DFT results

Task: estimate the PBEsol result for diffusion of the pair of substitutional B and a vacancy on Si sites along the (011) twin boundary in MnP-type NiSi (remark: not checked against measurements).
Answer: segregation energy from the same defect in bulk NiSi (negative if bound) -0.49 eV